When the (10-12) surface of Sc3Hf2Sb3 (P63/mcm) is calculated with r2SCAN, the work function is 3.70 eV.

We ran r2SCAN on K6Ti2O7 (P21/c) and found that its net magnetic moment is 0.00 μB/atom.